DFT results

| Formula | Space group | Case | experiment | Method | Remark | Result |
|---|---|---|---|---|---|---|
| 2H-WSe2 | P63/mmc | +3% uniaxial strain along [11-20] | unstrained WSe2 (hexagonal, P63/mmc): a = 3.28, c = 12.98 Å, density = 9 g/cm³ | r²SCAN+D3(BJ) | - | unit-cell edge length c 13.01 angstrom; density ρ 9.045 g/cm³; mean distance to the closest neighbouring atom 2.522 angstrom; minimum first-shell coordination distance d_min of Se 2.522 angstrom; maximum first-shell Se–neighbour separation r_max 2.547 angstrom; average lateral strain -0.575 % |
| AlGaSnI6 | R3, rhombohedral | +0.5% uniaxial deformation along [1-100] | - | r²SCAN+D3(BJ) | - | unit-cell edge length c 23.39 angstrom; density ρ 4.386 g/cm³; mean distance to the closest neighbouring atom 2.628 angstrom; minimum first-shell coordination distance d_min of I 2.559 angstrom; maximum first-shell I–neighbour separation r_max 2.665 angstrom; average lateral strain -0.116 % |
| Sc3CoAl3Ge2 | P-62m, hexagonal | under biaxial strain of +1.5% in the (10-10) plane | - | r2SCAN | - | unit-cell edge length c 4.026 angstrom; density ρ 4.519 g/cm³; mean distance to the closest neighbouring atom 2.592 angstrom; minimum first-shell coordination distance d_min of Al 2.530 angstrom; maximum first-shell Al–neighbour separation r_max 2.677 angstrom; ε_zz (z normal to the (10-10) plane) -0.784 % |
| Pb4SSe2Te | R3m, rhombohedral | under biaxial strain of -1.5% in the (11-20) plane | - | HSE06 | - | unit-cell edge length c 42.36 angstrom; density ρ 8.124 g/cm³; mean distance to the closest neighbouring atom 3.024 angstrom; minimum first-shell coordination distance d_min of S 2.952 angstrom; maximum first-shell S–neighbour separation r_max 3.016 angstrom; ε_zz (z normal to the (11-20) plane) 1.116 % |
| MgMnNi4Au2N2 | I4/mmm | -2% biaxial strain in the (100) plane | - | r2SCAN | not the ground state | unit-cell edge length c 7.874 angstrom; density ρ 10.63 g/cm³; mean distance to the closest neighbouring atom 2.066 angstrom; minimum first-shell coordination distance d_min of N 1.885 angstrom; maximum first-shell N–neighbour separation r_max 2.051 angstrom; ε_zz (z normal to the (100) plane) 1.917 % |
| delafossite copper(I) gallium oxide | R-3m, rhombohedral | under biaxial strain of +0.5% in the (10-10) plane | unstrained CuGaO2 (R-3m): density = 6.034 g/cm³ (X-ray); unstrained CuGaO2 (delafossite, R-3m): a = 2.977, c = 17.171 Å | HSE06 | - | unit-cell edge length c 17.22 angstrom; density ρ 6.208 g/cm³; mean distance to the closest neighbouring atom 1.894 angstrom; minimum first-shell coordination distance d_min of Ga 1.988 angstrom; maximum first-shell Ga–neighbour separation r_max 1.998 angstrom; ε_zz (z normal to the (10-10) plane) -0.366 % |
| Nb2O5 (diniobium pentoxide) | C2/m, monoclinic | - | - | r2SCAN | doubtful: two programs disagree under PBEsol | unit-cell edge length c 5.483 angstrom |
| TiAu4 | I4/m | +2.4% biaxial strain in the (110) plane | unstrained TiAu4 (D1a, I4/m): a = 6.46, c = 3.975 Å | r2SCAN | - | unit-cell edge length c 4.067 angstrom; density ρ 16.06 g/cm³; mean distance to the closest neighbouring atom 2.826 angstrom; minimum first-shell coordination distance d_min of Au 2.816 angstrom; maximum first-shell Au–neighbour separation r_max 3.126 angstrom; ε_zz (z normal to the (110) plane) -2.780 % |